{"formula": "Ga₄Te₂SeS", "sg": "P3m1, trigonal", "case": "ordered, space group P3m1, 0% unlike pairs", "xc": "PET-MAD-S 1.6+D3(BJ) (machine-learned potential)", "volume [Å³/atom]": 26.5}
{"formula": "HfSSe", "sg": "P3m1, trigonal", "xc": "HSE06 hybrid DFT", "computed bandgap [eV]": 1.30}
{"formula": "HgZn₂SeTe₂", "sg": "P3m1, trigonal", "case": "+4.5% biaxial strain parallel to (101̄0), zero out-of-plane strain", "xc": "DFT (PBEsol)", "lowest Γ-point phonon frequency excluding acoustic modes (imaginary reported as negative) [1/cm]": 30.09}
{"formula": "TiYAl₂O₆", "sg": "P3̄m1, trigonal", "case": "+6.75% shear, axes [11̄00] and [0001]", "xc": "PET-OMat-S (machine-learned potential)", "strain energy [meV/atom]": 18.86, "stress in shear [GPa]": 8.187}
{"formula": "wurtzite AlN", "sg": "P63mc", "case": "-0.75% biaxial strain in the (0001) plane", "xc": "r2SCAN meta-GGA", "out-of-plane strain normal to (0001) [%]": 0.403}
{"formula": "Sr₂TiSnO₆", "sg": "I4/m, tetragonal", "xc": "DFT (PBEsol)", "computed bandgap [eV]": 3.27}
{"formula": "β-CoAl", "xc": "DFT-LDA", "density of states within about 0.2 eV of the Fermi energy [states/eV per atom]": 0.389, "mean Fermi speed [10⁵ m/s]": 3.068}
{"formula": "kieserite-type MgH₂SeO₅", "case": "uniaxial strain ∥ [010]: +3%, transverse dimensions constant", "xc": "PET-OMat-S (machine-learned potential)", "strain energy [meV/atom]": 2.481, "applied uniaxial stress (σ > 0 for tension) [GPa]": 2.316}